Simulation summary

At the MS1 level, the (0001) surface of U2N3 (space group P-3m1) (5.7 Å film) shows a density of states within about 0.2 eV of the Fermi level of 0.818 states/eV per atom, a spin polarisation near the Fermi level of 99.99 % and a largest spin moment on one atom of 1.545 μB.
According to PBEsol, β-NaS (space group P63/mmc) has a shear modulus (Hill average) of 15.56 GPa, a Young's modulus (Hill average) of 39.29 GPa, an elastic constant C11 of 55.32 GPa, an elastic constant C12 of 25.48 GPa, an elastic constant C13 of 10.83 GPa and an elastic constant C33 of 46.96 GPa.
According to LDA, the (100) surface of TaRhCoZn intermetallic (space group I-4m2) (4.0 Å thick film) has a density of states within about 0.2 eV of the Fermi level of 0.797 states/eV per atom.
At the PBEsol level, Ag5Al2 intermetallic (space group I4/mmm) shows a formation energy of -0.08 eV/atom.